* Hf3ZrSe8 in P-3m1: DFT-PBEsol (remark: doubtful: it includes the strain energy of another functional's geometry) E_mix (ref. HfSe2 and ZrSe2, both P-3m1) 0.502 meV per atom
* HfSe8Zr3 in No. 164: DFT (LDA) E_mix (ref. HfSe2 and ZrSe2, both P-3m1) -0.052 meV per atom